Computed values

According to r2SCAN, MgY$_3$GaSi (I4/mmm) has a density of 4.530 g/cm³, a mean distance to the nearest neighbour of 3.089 Å, a lattice constant a of 5.111 Å, a lattice constant c of 21.83 Å, a mean distance from Ga to its 8 nearest neighbours of 3.096 Å and a mean distance from Si to its 8 nearest neighbours of 3.096 Å.
At the r2SCAN level, La$_4$Y$_4$Bi$_3$Sb (I4mm) shows a density of 7.082 g/cm³, a mean distance to the nearest neighbour of 3.334 Å, a lattice constant a of 6.593 Å, a lattice constant c of 17.91 Å, a mean distance from Bi to its 9 nearest neighbours of 3.372 Å and a mean distance from Sb to its 9 nearest neighbours of 3.351 Å.